Simulation summary

Crystal; Space group; Method; Remark; Result
Sc3BiSe4Cl4; Cm, No. 8; r2SCAN+D3(BJ)-ATM; -; "hole mass (harmonic mean over directions) 2.206 m_e; energy of mixing from BiSeCl and ScSeCl in the P63mc structure 0.497 meV/atom"
ordered Cd0.25Zn0.75S0.75Se0.25; Pmm2, No. 25; WC; -; "hole mass (harmonic mean over directions) 0.350 m_e; shear modulus (Hill average) 24.71 GPa; Young's modulus (Hill average) 67.14 GPa; Poisson's ratio (Hill average) 0.358; longitudinal speed of sound in a polycrystal 4.864 km/s"
Cd3Be2Se2Te3; R3m; r2SCAN; -; hole mass (harmonic mean over directions) 0.334 m_e
SrNbSbO6; P312, No. 149; r2SCAN; doubtful: two programs disagree under PBEsol; hole mass (harmonic mean over directions) 6.860 m_e
NaLaTe2; R-3m; PBEsol; -; "hole mass (harmonic mean over directions) 0.803 m_e; shear modulus (Hill average) 16.04 GPa; Young's modulus (Hill average) 40.58 GPa; elastic constant C11 59.31 GPa; elastic constant C12 18.19 GPa"
K2O; P42/mnm; LDA (VWN); doubtful; hole mass (harmonic mean over directions) 4.384 m_e
ordered CsMgP0.5Sb0.5; P4mm, No. 99; TPSS; -; hole mass (harmonic mean over directions) 0.615 m_e
Na2TeBr4I2; C2/m; LDA; -; hole mass (harmonic mean over directions) 2.367 m_e